Simulation summary

- nickel indium tin antimonide Ni2In2SnSb [P-4m2]: HSE06 volume 19.8 Å³ per atom
- Mo2TiSi3 [Amm2], +1.5% uniaxial strain along [010]: rev-vdW-DF2 volume 14.4 Å³ per atom